Formula; Symmetry; System; Functional; Remark; Result
clean Ru(0001); -; "reaction HfCp(NMe2)3 → C11H22HfN3* + H* (by C-H scission; HfCp(NMe2)3 = (cyclopentadienyl)tris(dimethylamido)hafnium) at a full inhibitor layer of butylphosphonic acid (bound by BuPO3H2 → PC4H10O3* + ½ H2; 5.7 per nm²), 1.57 nm² cell"; rev-vdW-DF2//r²SCAN+rVV10; "not checked against measurements; a surface atom is drawn up, over an unknown barrier; from a constrained structure, not a true saddle; the reference layer relaxed to a lower form"; "transition-state energy relative to the separated reactants 8.09 eV; reaction barrier from the adsorbed state 8.66 eV; inhibitor-induced shift in transition-state energy (inhibited minus uninhibited surface, each at its best site) 10.42 eV"
amorphous multicomponent oxide with In, Ga and Zn cations in a mole ratio of 1:3:6; -; "O atom (bonded to 4 Zn; 2.79 Å from the defect) at interstitial H (charge -1; as H on metal; nearest metals Zn at 1.6 Å, Zn at 1.7 Å, Zn at 2.7 Å, Zn at 3.0 Å and Zn at 3.0 Å)"; DFT-r2SCAN; "such values missed their lab check; a learned potential made the glass; usually not the lowest form at this charge"; "¹⁷O quadrupole coupling constant (C_Q) -2.41 MHz; electric field gradient asymmetry parameter 0.66"
Gd-doped wurtzite AlN with Gd on 16.7% of cation sites; -; (0001) film at +1% biaxial strain, one quasi-random Al40Gd8N48 cell, lowest unconstrained path found for polarization reversal in 48 formula units; r²SCAN+rVV10; 4f levels left out; "volume per cation at the transition state 23.53 Å3; c/a ratio at the transition state 1.569; calculated bandgap (at the transition state) 3.2 eV"
near-interface oxygen vacancy in a-HfO2/a-InGaZnO4; -; 1.9 Å into the amorphous HfO2 from interface 1; TASK; "one site in one model; shallow levels aren't counted; includes a wider rearrangement of the stack; a lower structure may be missing"; stable charge state across the a-InGaZnO4 band gap 2 e
gas-phase reaction Li(NMe2) → LiH + MeN=CH2; -; -; PBE0-D3(BJ); -; "absolute wavenumber of the transition state's imaginary normal mode 209 cm-1; TS C-H bond distance (cleaving bond) 2.523 Å; TS Li-N bond distance (cleaving bond) 1.974 Å; Li···H separation in the TS structure for the nascent bond 1.642 Å"
dissociative electron capture by gaseous NiF2 to give NiF⁻ and atomic fluorine; -; -; ωB97M-V//ωB97X-D3(BJ); "not checked against measurements; a ground state's spin is unsure; an electronic state is unsure"; 0 K thermochemical limit for the reaction 3.59 eV
CaAuIn; Pnma; r2SCAN structure, axes b < a < c; r²SCAN + SOC; -; ballistic conductance per unit area across the (111) plane 0.353 ×10¹⁵ S/m²
the reaction CCH2CH2CCCH2CHC* + O* → CCH2CH2CCCHCHC* + OH* on Ir(111); -; -; rev-vdW-DF2; "this method missed its lab check; a much lower path may exist"; energy barrier measured from the isolated adsorbed reactants 1.47 eV
wurtzite AlN with Zn on 12.5% of the cation sites and Mo on 4.17% of the cation sites; -; stress-free, one quasi-random Al40Zn6Mo2N48 cell, single domain; DFT-r2SCAN; not checked against measurements; "e33 1.51 C/m²; e31 -0.54 C/m²; e15 -0.26 C/m²; clamped-film piezoelectric coefficient e31,f -1.03 C/m²"
Co (cobalt); P6_3/mmc; cleavage fracture on a (0001) plane decorated with P_Co substitutional defects, 4.78 P per nm² or 1 per 4 primitive cells of the plane, neutral cell, cut between atomic planes 1.98 Å apart; DFT-PBEsol; -; traction at a rigid opening displacement of 2.2 Å 4.82 GPa
the gas-phase insertion ScBr3 + SiCl2 → Sc(SiBrCl2)Br2; -; -; PBE0-D3(BJ)//ωB97X-D3(BJ); "the same calculation in ωB97M-V missed its lab check on transition metals' reaction enthalpies; the bond is only partly broken in the product"; Δ_rH(298 K) -104.7 kJ mol⁻¹
NiAl (nickel monoaluminide); Pm-3m; unsupported (100) film with a thickness of 1.29 nm, made, 9 atomic layers, both faces Al-terminated, with 6.1 F atoms/nm² adsorbed in an ordered layer on the top face; DFT-r2SCAN; -; density of states at the Fermi energy per conductor atom 0.445 states/(eV atom)
iPr-dad adsorbed on Si-terminated CoSi2(111); -; iPr-dad: 1,4-diisopropyl-1,4-diazabutadiene; optB88-vdW//rev-vdW-DF2; the same calculation in rev-vdW-DF2 missed its lab check; "ΔE_ads (negative for stable adsorption) -2.55 eV; ΔE_f (vs. CH4(g), NH3(g), H2(g)) 5.63 eV"
the aqueous cleavage of the Ge-Ge bond of GeH3-GeH3 (a cluster model of germanium) by F⁻; -; 3 further explicit waters, etchant at 1 mol/L, direct path with no adduct; ωB97M-V/C-PCM//B3LYP-D4; "this method missed its lab check; ωB97M-V's barriers for Ge and SiGe are far above those from measured etch rates"; "ΔG‡ at 25 °C (maximum rise in G from the reactants or any prior minimum) 142.1 kJ mol⁻¹; log10 of the pseudo-first-order Eyring rate constant per bond in s⁻¹ at 25 °C and 1 mol/L etchant -12.1"
amorphous Ta2O5 film surface with an areal OH density of 4.7/nm²; -; "reaction O-H* + Hf(NMe2)4 → O-Hf(NMe2)3* + HNMe2 (Hf(NMe2)4 = tetrakis(dimethylamido)hafnium) at a full inhibitor layer of aniline (bound by aniline + OH* → C6H6N* + H2O; 3.9 per nm²), less one molecule per cell,, 1.27 nm² cell"; r²SCAN+rVV10; "not checked against measurements; one patch of a glass that a learned potential made; the slab has a lower form"; "adsorbed-product state energy with respect to the isolated reactants -1.88 eV; reaction energy between isolated reactants and isolated products -1.37 eV"
reaction Ni(EtCp)* + H* → Ni* + EtCpH* on Ni-terminated δ-Ni2Si(100) (axes b < a < c); -; EtCpH: 1-ethylcyclopentadiene; harmonic transition-state theory on r²SCAN+rVV10//rev-vdW-DF2; "the same calculation in rev-vdW-DF2 missed its lab check on barriers; the saddle is only one stage's, and another may be higher; DFT didn't follow the whole path"; "log10 of the site-normalized forward rate constant in s⁻¹ at unit coverages, 200 °C 3.6; log10 of the site-normalized forward rate constant in s⁻¹ at unit coverages, 300 °C 5.3; log10 of the site-normalized forward rate constant in s⁻¹ at unit coverages, 400 °C 6.5; log10 k_b (s⁻¹ per site, unit coverages) at 300 °C 9.8"
polar Pca2₁ phase of ZrO2 with 3.12 cat.% Ba and compensating vacancies on 1.56% of O sites; -; (001) film at +2% biaxial strain, one quasi-random Zr31BaO63 cell; r²SCAN+rVV10; -; "cell volume divided by the number of cation sites 35.20 Å3; avg. polar displacement of anions vs. ideal fluorite lattice sites 0.261 Å; average in-plane stress (positive = tensile, negative = compressive) 7.3 GPa"
an isolated pair of neutral Cu and Cs atoms; -; lowest electronic state found, spin-unrestricted; scalar-relativistic r²SCAN; -; "N_α − N_β at R = 0.3 Å 0.00; N_α − N_β at R = 0.35 Å 0.00; N_α − N_β at R = 0.45 Å 4; N_α − N_β at R = 0.5 Å 4; N_α − N_β at R = 0.7 Å 2; N_α − N_β at R = 0.8 Å 0.00"
Ni3Sb; Pmmn; with the a axis shorter than b; LAK; not checked against measurements; "resistivity–mean free path product for transport along a, constant-λ approximation 6.81 ×10⁻¹⁶ Ω m²; ρλ along the b axis at constant λ 11.3 ×10⁻¹⁶ Ω m²; ρλ along the c axis at constant λ 8.69 ×10⁻¹⁶ Ω m²; (ρ₀λ)_avg, average over transport directions, constant mean free path 8.56 ×10⁻¹⁶ Ω m²"
a parallel bilayer of H-MoTe2 sliding from AbA BcB to AbA CaC stacking; -; at -2% biaxial strain, sites lettered from the bottom, anions in capitals; DFT (LDA); not checked against measurements; "in-plane lattice parameter a constrained to the monolayer value with the stated strain applied 3.395 Å; change in the electrostatic potential jump, upper minus lower vacuum 110.3 mV; 2D ferroelectric polarization (half the magnitude of the out-of-plane dipole change per area on switching) 0.488 pC/m; interlayer slip barrier 23.00 meV per unit cell; lateral sliding barrier divided by the in-plane cell area 2.304 meV/Å^2; τ_max for interlayer sliding 602 MPa"
reaction intermediate of RhCl(CO) + SiH2Cl2 → RhH(SiHCl2)Cl(CO) (oxidative addition, gas phase); -; triplet, with both the old and the new bonds; ωB97M-V//ωB97X-D3(BJ); not checked against measurements; relative enthalpy at 298 K (vs. separated reactants) -43.7 kJ mol⁻¹
surface-hydroxylated m-HfO2(-111) (2.3 OH_t and 2.3 OH_br per nm²); -; "surface Hf atom (bonded to 7 O; 1.8 Å below the adsorbate-free surface's top heavy atom) beside reacted EtCOOH (split into C3H5O2 (on Hf) and H (on O)), coverage 0.76 per nm²"; PBEsol ΔSCF on r²SCAN+rVV10 geometries; "its lab check passed, but had no case like this; other products may be lower; less sure for a transition metal in a compound"; Hf 4f7/2 CLS relative to the substrate component 0.15 eV
p(2×2) asymmetric-dimer structure of clean Si(100); -; AsH3 adsorbed, 1.18 nm² cell; optB88-vdW//r²SCAN+rVV10; not checked against measurements; adsorption energy for molecular (undissociated) adsorption, negative if favorable -0.87 eV
Al2O3; R-3c; corundum-type structure, in tension along [2-1-10], other stresses relaxed; DFT-r2SCAN; -; "true tensile stress at 1% strain 4.26 GPa; true tensile stress at 2.5% strain 10.5 GPa; true tensile stress at 5% strain 20.2 GPa; true tensile stress at 7.5% strain 28.5 GPa; true tensile stress at 10% strain 35.2 GPa; true tensile stress at 12.5% strain 39.6 GPa"
reaction cyclo[CH2CH2CH2CH2CH2CH2]* → cyclo[CH2CH2CH2CH2CH2CH]* + H* on Si-terminated hexagonal MoSi2(10-11); -; -; optB88-vdW//rev-vdW-DF2; the same calculation in rev-vdW-DF2 missed its lab check; "activation energy from the adsorbed reactant 1.65 eV; apparent activation energy relative to the gas-phase reactant 1.06 eV"
low-density a-InGaZnO4 (ρ = 4.75 g/cm³); -; "Ga atom (with a share of the trapped electrons; neighbours O at 1.89, 1.90 and 2.03 Å; nearest metal In at 2.71 Å; 2.91 Å from the defect) at an O vacancy holding one H (charge -1; as H on metal; the missing O was bonded to 2 Ga and 1 Zn; nearest metals Zn at 1.7 Å, Ga at 1.7 Å, Ga at 2.9 Å, Ga at 3.5 Å and In at 3.8 Å)"; LAK ΔSCF on r²SCAN geometries; "not checked against measurements; a learned potential made the glass; metals trap two of the electrons, and in HSE06 such forms are almost never as stable as charge +1; without the cell's charged background, about 0.2 eV higher per unit of positive charge"; Ga 2p core-level shift (CLS) from the mean Ga binding energy in the pristine film -0.66 eV
CuAu-I ordered InGaAs2; P-4m2; Cl migration by the interstitial mechanism, an ordered alloy, path: the lowest for long-range travel within one plane, charge +1; DFT-r2SCAN; "a rival form or path lies close; not checked against measurements"; "migration volume ΔV_m = ∂E_m/∂P 2.5 Å3; strain derivative of the migration barrier for biaxial strain in the (001) plane (tensile positive) -53 meV/%; smallest (signed) strain coefficient of the migration barrier over all orientations, uniaxial tension along tetragonal [100] -85 meV/%; upper limit over orientations of the change in hopping barrier per unit tensile strain, uniaxially stressed along [100] of the tetragonal cell 33 meV/%"
[Pt(NH3)(OH)(H2O)2]+ in aqueous media; -; square planar, singlet; ωB97M-V/SMD//B3LYP-D4 with 12 explicit outer waters; -; total intrinsic atomic orbital (IAO) charge on the outer waters 0.24 e
Al3Sc; -; (243) surface, L12 structure, unreconstructed, vicinal to (111), lowest-energy edge termination in PBEsol at midway chemical potentials, whose least coordinated atom is Sc with 6 neighbours, with 0.33 more Sc atoms per period than the crystal and its terraces would have; DFT-PBEsol; not checked against measurements; E_vac − E_F 3.8 eV
the gas-phase dissociative ionization e⁻ + GaH2Cl → GaHCl⁺ + H + 2 e⁻; -; -; PBE0-D3(BJ)//ωB97X-D3(BJ); not checked against measurements; 0 K thermochemical limit for the reaction 10.74 eV
alpha-quartz silica; -; As substituting for Si, in its lowest form at each charge; DFT-HSE06; not checked against measurements; "ΔV_rel (q = -1, E_F = E_V) 21.6 Å3; trace of the relaxation volume tensor for q = -1, E_F at the CBM 4.8 Å3; formation energy shift per percent of tensile biaxial (001) strain, q = -1, at E_F = E_V -83 meV/%; minimum ∂E_form/∂ε over orientations, uniaxial tension along [100] with lateral relaxation, charge state -1, Fermi level at E_v -60 meV/%; maximum strain derivative of the defect formation energy over orientations, uniaxial tension along [100], charge state -1, Fermi level at the VBM -5 meV/%"
CoCl(ads) on (Co,Si)-terminated CoSi(100) (Si precoverage = 15.4 atoms/nm²); -; 1.17 nm² cell; rev-vdW-DF2; this method missed its lab check on clean surfaces; "formation energy w.r.t. Co(s) + HCl(g) + H2(g) -1.34 eV; ΔE_ads relative to the clean surface (positive = weaker adsorption) -0.51 eV"